First-principles data

Calculations on tetragonal AgZnTaO₄ (I4̄) with MS-B86bl yield an energy of formation of -1.6 eV per atom.
Calculations on trigonal InSnCu₂ (P3̄m1) (P3̄m1 chemical order, 25% hetero-pairs) with DFT (r2SCAN) yield an energy of formation of 0.0 eV per atom.
With DFT (PBEsol), we obtain for triclinic Mn₆PdPt₃Ni₄ (P1) (remark: not the ground state) an energy of formation of 0.0 eV per atom.
Calculations on tetragonal MnCo₃Al₂ (P4/mmm) with DFT-LDA (remark: doubtful: it includes the strain energy of another functional's geometry) yield an energy of formation of -0.4 eV per atom.